DFT results

Within HSEsol, ordered AlP0.5As0.5 (P-4m2) is found to have a calculated bandgap of 1.8 eV.
Within revPBE, HfSiC2 (P3m1) (ε_biax = +0.8% in the (0001) plane) is found to have a directionally averaged hole effective mass (harmonic mean) of 1.411 mₑ, an elastic strain energy of 1.257 meV atom⁻¹ and an average in-plane normal stress (+ tensile, − compressive) of 1.881 GPa.